MACE-MPA-0 (machine-learned potential) predicts that LaLuCO (R3m) has a volume of 16 Å³/atom.